NiTe2 in R-3m, rhombohedral was studied in DFT (r2SCAN), where its magnetic moment equals 0.0 μB/atom.